DFT results

[PBE0-D3(BJ)] gas-phase reaction Ir(allyl)(CO)3 → Ir(CO)3 + allyl: shortest Ir-C distance to the leaving ligand in the reactant = 2.139 Å, longest Ir-C distance to the leaving ligand in the reactant = 2.202 Å, total Wiberg-Mayer bond order to the leaving ligand = 1.22, Bader charge on the leaving ligand in the reactant = -0.14 e, electronic dissociation energy to unrelaxed fragments = 436 kJ/mol
[PBE0-D3(BJ)] gas-phase reaction Ir(EtCp)(C2H4)2 → Ir(C2H4)2 + EtCp: shortest Ir-C distance to the leaving ligand in the reactant = 2.178 Å, longest Ir-C distance to the leaving ligand in the reactant = 2.281 Å, total Wiberg-Mayer bond order to the leaving ligand = 1.27, Bader charge on the leaving ligand in the reactant = -0.19 e, electronic dissociation energy to unrelaxed fragments = 530 kJ/mol